ScAs (100) [Fm-3m]/MoSe2 (0001) [P63/mmc] stack by r2SCAN+rVV10 with HSE06 band edges (remark: this method failed a lab check: a barrier's change between two metals on one substrate) → electron barrier 0.38 eV, hole barrier 1.02 eV
Zr3Ga2/diamond (110) stack by r2SCAN with HSE06 band edges (remark: this method failed its lab check) → electron barrier 4.24 eV, hole barrier 1.05 eV
amorphous La0.7P0.3O1.8/GaN heterojunction by r2SCAN with hybrid band edges (remark: a learned potential made the glass; this method failed a lab check: barrier for electrons) → electron barrier 2.625 eV
Cd (0001) in contact with ZrSiO4 (100) by r2SCAN+rVV10 with HSE06 band edges → electron barrier 1.34 eV
MoPt2Si3 on Si(001) by r2SCAN with HSE06 band edges (remark: this method failed its lab check) → electron barrier 0.72 eV, hole barrier 0.40 eV
LaCu2 on InAs(001) by r2SCAN with HSE06 band edges (remark: this method failed its lab check) → electron barrier -0.67 eV, hole barrier 0.92 eV
Fm-3m Ir(111) on P63mc BeO(0001)A by r2SCAN+rVV10 with HSE06 band edges (remark: this method failed a lab check: a barrier's change between two metals on one substrate) → electron barrier 5.77 eV, hole barrier 3.82 eV
TiAl (101) [P4/mmm]/HfZrO4 (10-2) [P21] [ferroelectric hafnia (210)] stack by r2SCAN+rVV10 with HSE06 band edges (remark: this method failed a lab check: a barrier's change between two metals on one substrate) → electron barrier 1.24 eV, hole barrier 4.48 eV
Zn (0001) [P63/mmc]/BaSrTi2O6 (110) [I4mm] [perovskite (100)] stack by r2SCAN+rVV10 with HSE06 band edges (remark: this method failed a lab check: a barrier's change between two metals on one substrate) → electron barrier 1.24 eV, hole barrier 2.07 eV
Yb3Ge5 on Ga2AsSb(001) by r2SCAN with HSE06 band edges (remark: this method failed a lab check: a barrier's change between two contacts on one III–V crystal; this method failed a lab check: a barrier's change between two nitrides or other such compounds on Si or Ge) → electron barrier -0.07 eV, hole barrier 0.49 eV
CaAg (001) [Cmcm]/RuSi (110) [P213] stack by r2SCAN+rVV10 with HSE06 band edges (remark: this method failed a lab check: a barrier's change between two metals on one substrate) → electron barrier 0.46 eV, hole barrier 0.24 eV
Nb3Au (100) [Pm-3n]/HfO2 (100) [Pca21] stack by r2SCAN+rVV10 with HSE06 band edges (remark: this method failed a lab check: a barrier's change between two metals on one substrate) → electron barrier 1.25 eV, hole barrier 4.79 eV
MoC (10-10) [P-6m2]/InP (110) [F-43m] stack by r2SCAN+rVV10 with HSE06 band edges (remark: this method failed a lab check: a barrier's change between two metals on one substrate) → electron barrier 0.09 eV, hole barrier 1.30 eV
ZrSi/Si (111) stack, with Se segregated at the interface by r2SCAN with HSE06 band edges (remark: this method failed its lab check) → electron barrier 0.36 eV, hole barrier 0.76 eV
Al/Si (111) stack by r2SCAN with HSE06 band edges → electron barrier 0.52 eV, hole barrier 0.60 eV; vs experimental value: Al on Si: Schottky barrier for electrons = 0.69 eV (n-type), Schottky barrier for holes = 0.6 eV (p-type)
Cu (110) contact to single-layer MoSSe (S side down) by r2SCAN+rVV10 with HSE06 band edges (remark: this method failed a lab check: a barrier's change between two contacts, against spectra) → electron barrier 0.384 eV, hole barrier 1.564 eV
Tb/InAs (001) stack by r2SCAN with HSE06 band edges (remark: this method failed a lab check: a barrier's change between two contacts on one III–V crystal; this method failed a lab check: a barrier's change between two nitrides or other such compounds on Si or Ge; 4f levels left out) → electron barrier -0.69 eV, hole barrier 0.94 eV
TiN (001) in contact with Li2SiO3 (100) by r2SCAN+rVV10 with HSE06 band edges → electron barrier 2.12 eV
AuCu3/Ge (111) stack by r2SCAN with HSE06 band edges (remark: this method failed its lab check) → electron barrier 0.71 eV, hole barrier -0.06 eV
CoSi (110) [P213]/BaSrTi2O6 (100) [I4mm] [perovskite (110)] stack by r2SCAN+rVV10 with HSE06 band edges (remark: this method failed a lab check: a barrier's change between two metals on one substrate) → electron barrier 0.09 eV, hole barrier 3.22 eV
CoSi2/Si(001) contact with a half-occupied Co interface layer and As dopant atoms on interfacial Si sites, 1.69 x 10^14 cm^-2 by r2SCAN (remark: a nearly equal site gives another shift; an idealized interface; this method failed its lab check) → electron barrier 0.35 eV, hole barrier 0.43 eV
Nb (110) [Im-3m]/Sc2S3 (001) [Fddd] stack by r2SCAN+rVV10 with HSE06 band edges (remark: this method failed a lab check: a barrier's change between two metals on one substrate) → electron barrier 0.21 eV, hole barrier 1.72 eV
Ca(001) on LaScO3(001) (orthorhombic perovskite structure) by r2SCAN+rVV10 with HSE06 band edges → electron barrier 1.36 eV
Sn (101) contact to single-layer MoSi2N4 by r2SCAN+rVV10 with HSE06 band edges (remark: this method failed a lab check: a barrier's change between two contacts, against spectra) → electron barrier 0.454 eV, hole barrier 1.923 eV
Cu (111) in contact with LaPO4 (001) by r2SCAN+rVV10 with HSE06 band edges → electron barrier 3.31 eV
Pt2Si (101) [I4/mmm]/PbTi3O7 (100) [P21/m] stack by r2SCAN+rVV10 with HSE06 band edges (remark: this method failed a lab check: a barrier's change between two metals on one substrate) → electron barrier 1.42 eV, hole barrier 1.87 eV
NiSi2 (111) contact to single-layer GaSe by r2SCAN+rVV10 with HSE06 band edges (remark: this method failed a lab check: a barrier's change between two contacts, against spectra) → electron barrier 1.192 eV, hole barrier 1.796 eV
amorphous NbO1.52N0.65/Ge heterojunction by r2SCAN with hybrid band edges (remark: a learned potential made the glass; this method failed its lab check) → electron barrier 0.713 eV, hole barrier 2.273 eV
LaH2/4H-SiC (000-1) stack by r2SCAN with HSE06 band edges (remark: this method failed its lab check) → electron barrier 1.94 eV, hole barrier 1.19 eV
P-6m2 TaN(11-20) on Pnma NdBO3(101) by r2SCAN+rVV10 with HSE06 band edges (remark: this method failed a lab check: a barrier's change between two metals on one substrate; 4f levels left out) → electron barrier 2.01 eV, hole barrier 4.41 eV
Co_W at the WSi2(110)/Si(001) interface, 1.12 x 10^14 cm^-2 by r2SCAN (remark: another sort of site lies lower; an idealized interface; this method failed its lab check) → electron barrier 0.61 eV, hole barrier 0.17 eV
Ni3Sn4/α-Ga2O3 (0001) stack by r2SCAN with HSE06 band edges (remark: this method failed its lab check) → electron barrier 1.42 eV, hole barrier 3.20 eV